- Fe₅Co₄Pd (P4/mmm): EAM (force field) (remark: doubtful: it relaxed to a cell whose proportions differ from the given one's by over 8%) polycrystalline shear modulus in the Voigt-Reuss-Hill approximation 62.03 GPa, polycrystalline Young's modulus (Hill) 167.1 GPa, c11 223.2 GPa, c12 168.3 GPa, c13 167.5 GPa, c33 195.1 GPa
- ScAsO₄ (I-4): MACE-MPA-0 (machine-learned potential) polycrystalline shear modulus in the Voigt-Reuss-Hill approximation 10.64 GPa, polycrystalline Young's modulus (Hill) 27.49 GPa, c11 42.18 GPa, c12 2.64 GPa, c13 17.69 GPa, c33 41.34 GPa
- rhombohedral CsGeBr₃: DFT (PBEsol) polycrystalline shear modulus in the Voigt-Reuss-Hill approximation 11.64 GPa, polycrystalline Young's modulus (Hill) 28.25 GPa, c11 34.54 GPa, c12 9.18 GPa, c13 9.54 GPa
- CrTaNbC₃ (I4mm): SevenNet-l3i5 (machine-learned potential) polycrystalline shear modulus in the Voigt-Reuss-Hill approximation 151.2 GPa, polycrystalline Young's modulus (Hill) 389.5 GPa, c11 542.1 GPa, c12 313.9 GPa, c13 120.7 GPa, c33 579.8 GPa